Formula  Case  Method  Remark  Result
2H-AlN  H interstitial defect (H_i), q = 0, S = 1/2, approximately C_3v symmetry  r²SCAN on HSE06 geometries  this charge is never the stable one  spin population summed over all Al atoms 0.07 electrons; spin population summed over all H atoms 0.53 electrons; spin population summed over all N atoms 0.40 electrons
α-Al2O3  H–H complex (H_i–H_i), q = +1, S = 1/2, approximately C1 symmetry  r²SCAN on HSE06 geometries  this charge is never the stable one  spin population summed over all Al atoms 0.01 electrons; spin population summed over all H atoms 0.55 electrons; spin population summed over all O atoms 0.44 electrons